Calculated properties

PET-MAD-S 1.6 (machine-learned potential) run on GaAl2BP4 (Amm2), Zn substituting for Al, 1 in 8 finished: substitution energy E_sub = 1.11 eV
r2SCAN-L run on TiVWMn (F-43m), Cr replacing Mn (Cr_Mn), substitution level 1/8 (remark: doubtful: it includes the strain energy of another functional's geometry) finished: substitution energy E_sub = 0.41 eV
GGA-PBEsol run on Bi6MoO12 (R-3), Ge replacing Bi (Ge_Bi), substitution level 1/18 finished: substitution energy E_sub = 0.02 eV
GGA-PBEsol run on MnAgIn2Se4 (I-42m), Sb replacing Se (Sb_Se), substitution level 1/16 finished: substitution energy E_sub = 0.75 eV